- rhombohedral GeTe (space group No. 160), polar rhombohedral structure, in biaxial tension in (10-10), equal strains in the plane, free along its normal: r2SCAN meta-GGA lowest Christoffel eigenvalue ρv² over all propagation directions (4% biaxial strain) 0.3 GPa
- tetragonal NbAl3 (space group No. 139), D022 structure, [001] tensile loading, all other stress components relaxed to zero: r2SCAN meta-GGA (remark: past the first instability in r2SCAN) ρv² of the slowest elastic wave at 17.5% elongation 28.9 GPa, ρv² of the slowest elastic wave at 20% elongation -47.4 GPa
- CoSi (space group P213), B20 structure, in shear on (001) along [100], other stresses relaxed: r2SCAN meta-GGA minimum eigenvalue of the acoustic tensor at 17.5% shear strain 18.4 GPa
- cubic Ru (space group No. 225), tensile loading in the [211] direction, uniaxial stress state: r2SCAN meta-GGA ρv² of the slowest elastic wave at 5% elongation 108.9 GPa